First-principles data

BEEF-vdW gives a (100)-oriented film of HfMo$_{2}$Ga$_{2}$ (about 10 Å thick (on the ordered crystal's own axes)) a work function of 4.52 eV.
HISS gives the (10-10) surface of Sc2TeSe (space group R-3m) (11.4 Å film) a work function of 3.77 eV.
DFT (PBEsol) predicts that a (100)-oriented surface of UAl$_{4}$ (space group Imma) (4.3 Å film) (remark: not the ground state) has a work function of 3.77 eV.
r2SCAN+SOC predicts that a (100)-oriented surface of Sc$_{5}$GeSe$_{5}$ (space group C2/m) (5.7 Å film) has a work function of 3.93 eV.
HISS+SOC gives a (10-10)-oriented film of MgLaPd$_{2}$Ge$_{2}$ (about 8 Å thick (on the ordered crystal's own axes), with Pt for the outermost Pd) (remark: doubtful) a work function of 3.81 eV.
TASK gives a sheet of WReSe4 a work function of 4.11 eV.
optB88-vdW predicts that a (100)-oriented surface of LuAlSi (space group Cmcm) (7.9 Å film) has a work function of 3.60 eV.
DFT (PBEsol) gives a (10-10)-oriented surface of Fe$_{2}$PtNi (space group R-3m) (6.8 Å film) a work function of 4.90 eV.
rVV10 gives a (100)-oriented surface of TiIrAl$_{2}$ (space group I-4m2) (11.7 Å film) a work function of 4.49 eV.
rev-vdW-DF2 predicts that a (101)-oriented surface of HfCuGe$_{2}$ (space group P4/nmm) (10.4 Å film) has a work function of 4.94 eV.
HSE06 hybrid DFT predicts that the (101) surface of Ta2Ru (space group P4/mmm) (12.1 Å film) has a work function of 4.17 eV.
vdW-DF3-opt2 predicts that a (10-10)-oriented film of Ti$_{2}$Sn (about 8 Å thick, with Pb for the outermost Sn) has a work function of 4.37 eV.